Calculated properties

Task: estimate the r2SCAN meta-GGA result for the (10-11) surface of WRh<sub>3</sub> (P6<sub>3</sub>/mmc) (12.7 Å film).
Answer: electronic density of states near the Fermi level (within about 0.2 eV) 0.908 states/eV per atom

Task: estimate the HSE06 hybrid DFT result for the (1 0 0) surface of Pt<sub>8</sub>Ga (I4/mmm) (8.3 Å film).
Answer: computed bandgap energy 0.00 eV